Relaxed structures from a DFT study of the etch step ClF3(g) → ClF2 (near the surface, with no covalent bond to it) + F (on 1 Se), where the ClF2 is held as an anion (ClF3 breaking its Cl-F bond) on monolayer WSe2

They can include metastable forms, forms that only their symmetry keeps from distorting, and reference structures, such as a clean host or a free molecule. Many lattices were held, and may come from another functional. Learned potentials proposed many of the starting structures, and made any amorphous part.

A slab (1 Cl, 3 F, 32 Se and 16 W atoms), relaxed in r2SCAN+rVV10 with the first atom held:
52
Lattice="13.1999 0 0 -6.5999 11.4314 0 0 0 20" pbc="T T F"
Se 1.65 0.953 6
Se 4.953 0.952 6.001
Se 8.252 0.95 6.002
Se 11.55 0.951 6
Se 0 3.813 6
Se 3.302 3.813 5.998
Se 6.604 3.809 6.001
Se 9.903 3.808 6.002
Se -1.651 6.67 6.002
Se 1.65 6.671 6.001
Se 4.951 6.669 5.999
Se 8.254 6.668 6.003
Se -3.3 9.528 6.004
Se -0.002 9.527 6.003
Se 3.299 9.526 6.002
Se 6.601 9.525 6.002
W -0.001 1.907 7.664
W 3.304 1.908 7.664
W 6.601 1.904 7.667
W 9.902 1.903 7.668
W -1.649 4.764 7.667
W 1.651 4.764 7.665
W 4.952 4.763 7.664
W 8.253 4.761 7.666
W -3.298 7.623 7.669
W 0 7.622 7.668
W 3.301 7.621 7.666
W 6.601 7.619 7.666
W -4.95 10.479 7.669
W -1.651 10.48 7.67
W 1.649 10.478 7.668
W 4.95 10.479 7.667
Se 1.651 0.96 9.321
Se 4.949 0.955 9.335
Se 8.251 0.952 9.334
Se 11.553 0.953 9.334
Se 0.002 3.811 9.332
Se 3.303 3.813 9.33
Se 6.602 3.81 9.331
Se 9.903 3.809 9.333
Se -1.649 6.669 9.334
Se 1.651 6.668 9.332
Se 4.951 6.667 9.331
Se 8.252 6.667 9.332
Se -3.301 9.527 9.337
Se -0.001 9.526 9.335
Se 3.3 9.525 9.332
Se 6.6 9.523 9.329
F -6.047 10.919 12.049
F -3.802 11.397 12.424
Cl 1.298 0.675 12.895
F -0.26 1.28 13.289

A slab (1 Cl, 3 F, 32 Se and 16 W atoms), relaxed in r2SCAN+rVV10 with the first atom held:
52
Lattice="13.1999 0 0 -6.5999 11.4314 0 0 0 20" pbc="T T F"
Se 1.65 0.953 6
Se 4.929 0.941 5.999
Se 8.241 0.938 5.991
Se 11.533 0.963 5.98
Se -0.012 3.798 6.009
Se 3.281 3.794 6.002
Se 6.583 3.808 5.992
Se 9.887 3.802 5.992
Se 4.915 6.641 5.978
Se 8.249 6.645 5.978
Se -1.664 6.661 6.005
Se 1.632 6.655 6.007
Se -3.3 9.524 5.995
Se -0.021 9.517 5.997
Se 3.261 9.508 5.976
Se 6.598 9.524 6.087
W 6.588 1.897 7.643
W -0.01 1.881 7.668
W 3.287 1.899 7.681
W 9.892 1.902 7.659
W 1.641 4.748 7.671
W -1.671 4.751 7.664
W 4.924 4.752 7.663
W 8.244 4.756 7.659
W 6.579 7.499 7.657
W -3.325 7.621 7.663
W -0.016 7.619 7.668
W 3.29 7.614 7.664
W -4.863 10.527 7.702
W -1.66 10.467 7.676
W 1.629 10.459 7.66
W 4.835 10.521 7.656
Se 6.557 9.501 9.072
Se 8.23 0.947 9.318
Se 4.958 0.954 9.334
Se 11.529 0.966 9.348
Se -0.017 3.798 9.33
Se 3.288 3.8 9.345
Se 6.586 3.792 9.319
Se 9.882 3.8 9.331
Se 4.915 6.634 9.347
Se 8.253 6.641 9.346
Se -1.669 6.662 9.329
Se 1.633 6.659 9.331
Se -0.015 9.52 9.342
Se 3.254 9.512 9.344
Se 1.654 0.978 9.376
Se -3.272 9.511 9.369
F 6.312 9.37 10.801
F 3.452 0.025 11.213
Cl -4.609 10.592 12.327
F 7.323 9.839 13.263

A slab (1 Cl, 3 F, 32 Se and 16 W atoms), relaxed in r2SCAN+rVV10 with the first atom held:
52
Lattice="13.1999 0 0 -6.5999 11.4314 0 0 0 20" pbc="T T F"
Se 1.65 0.953 6
Se 4.948 0.953 5.999
Se 8.249 0.953 5.999
Se 11.548 0.952 6
Se -0.001 3.808 6
Se 3.3 3.809 6
Se 6.599 3.81 6.001
Se 9.898 3.809 6
Se -1.653 6.666 5.999
Se 1.65 6.666 5.999
Se 4.95 6.665 6.001
Se 8.248 6.665 6.001
Se -3.301 9.525 5.998
Se -0.001 9.524 5.995
Se 3.3 9.526 5.998
Se 6.599 9.526 6.02
W -0.001 1.902 7.666
W 3.299 1.905 7.666
W 6.599 1.904 7.665
W 9.899 1.905 7.666
W -1.652 4.762 7.665
W 1.65 4.761 7.665
W 4.948 4.761 7.668
W 8.25 4.761 7.668
W -3.302 7.621 7.665
W -0.001 7.62 7.662
W 3.3 7.621 7.665
W 6.599 7.601 7.672
W -4.934 10.488 7.672
W -1.65 10.475 7.662
W 1.649 10.476 7.662
W 4.933 10.487 7.672
Se 4.95 0.949 9.33
Se 8.248 0.949 9.33
Se 1.652 0.96 9.338
Se 11.545 0.96 9.338
Se -0.001 3.81 9.331
Se 3.297 3.809 9.332
Se 6.599 3.806 9.333
Se 9.9 3.808 9.332
Se -1.65 6.668 9.33
Se 1.647 6.668 9.329
Se 4.942 6.662 9.337
Se 8.256 6.661 9.337
Se -3.287 9.521 9.335
Se -0.001 9.524 9.328
Se 3.286 9.522 9.335
Se 6.6 9.529 9.299
F -4.846 10.207 12.076
F 4.851 10.202 12.078
Cl 6.603 10.192 12.052
F 6.603 10.643 13.659

A slab (1 Cl, 3 F, 32 Se and 16 W atoms), relaxed in r2SCAN+rVV10 with the first atom held:
52
Lattice="13.1999 0 0 -6.5999 11.4314 0 0 0 20" pbc="T T F"
Se 1.65 0.953 6
Se 4.947 0.948 6.001
Se 8.247 0.946 5.998
Se 11.549 0.951 5.997
Se 0.002 3.807 6.002
Se 3.299 3.809 6.002
Se 6.595 3.807 5.998
Se 9.901 3.808 5.994
Se -1.65 6.667 6.001
Se 1.652 6.667 6.005
Se 4.949 6.665 6.005
Se 8.25 6.665 5.995
Se -3.299 9.523 6
Se -0.001 9.522 6.002
Se 3.298 9.523 6.005
Se 6.598 9.524 6.019
W -0.002 1.901 7.668
W 3.298 1.904 7.667
W 6.598 1.901 7.664
W 9.898 1.904 7.66
W -1.651 4.76 7.664
W 1.651 4.76 7.669
W 4.948 4.76 7.668
W 8.251 4.759 7.659
W -3.303 7.617 7.667
W -0.001 7.619 7.668
W 3.302 7.62 7.673
W 6.604 7.6 7.672
W -4.936 10.486 7.669
W -1.651 10.474 7.667
W 1.647 10.475 7.668
W 4.934 10.49 7.672
Se 1.65 0.958 9.338
Se 4.95 0.95 9.332
Se 8.249 0.953 9.33
Se 11.54 0.966 9.336
Se -0.003 3.808 9.332
Se 3.3 3.807 9.335
Se 6.603 3.806 9.329
Se 9.898 3.806 9.327
Se -1.652 6.663 9.331
Se 1.648 6.665 9.335
Se 4.949 6.66 9.34
Se 8.259 6.651 9.335
Se -3.295 9.52 9.338
Se -0.002 9.523 9.335
Se 3.292 9.526 9.34
Se 6.602 9.526 9.297
F 7.865 8.236 12.127
Cl 7.082 9.8 12.084
F 6.315 11.375 12.106
F -5.728 10.004 13.691

A slab (1 Cl, 3 F, 32 Se and 16 W atoms), relaxed in r2SCAN+rVV10 with the first atom held:
52
Lattice="13.1999 0 0 -6.5999 11.4314 0 0 0 20" pbc="T T F"
Se 1.65 0.953 6
Se 4.953 0.954 6.002
Se 8.251 0.955 6.004
Se 11.55 0.955 6.003
Se 0.001 3.812 6.001
Se 3.301 3.813 5.999
Se 6.605 3.811 5.999
Se 9.904 3.812 6.004
Se -1.646 6.67 6.004
Se 1.65 6.672 6.001
Se 4.952 6.673 5.998
Se 8.254 6.67 6.002
Se -3.296 9.527 6.002
Se 0.002 9.529 6.005
Se 3.3 9.53 6.003
Se 6.6 9.527 6.001
W 0.001 1.908 7.667
W 3.301 1.905 7.665
W 6.6 1.907 7.669
W 9.901 1.907 7.67
W -1.646 4.764 7.669
W 1.649 4.767 7.666
W 4.956 4.767 7.661
W 8.253 4.765 7.667
W -3.297 7.622 7.668
W 0.003 7.623 7.67
W 3.301 7.622 7.667
W 6.602 7.622 7.666
W -4.949 10.477 7.665
W -1.648 10.482 7.67
W 1.651 10.482 7.67
W 4.951 10.48 7.668
Se 1.651 0.95 9.326
Se 4.95 0.956 9.336
Se 8.25 0.956 9.335
Se 11.552 0.954 9.334
Se 0.004 3.812 9.335
Se 3.307 3.815 9.317
Se 6.601 3.814 9.332
Se 9.903 3.813 9.334
Se -1.646 6.67 9.335
Se 1.653 6.669 9.336
Se 4.952 6.669 9.331
Se 8.252 6.67 9.333
Se -3.299 9.527 9.333
Se 0.002 9.529 9.336
Se 3.301 9.527 9.334
Se 6.601 9.526 9.332
F 2.173 2.418 11.991
F 1.66 4.644 12.434
Cl 2.967 3.587 12.82
F 4.207 2.436 13.113
